Formula  Symmetry  Functional  ε″ (interband, 3 eV)  ε″ (interband, 5 eV)
RhIrIn2  P4/mmm  r²SCAN  13  6.1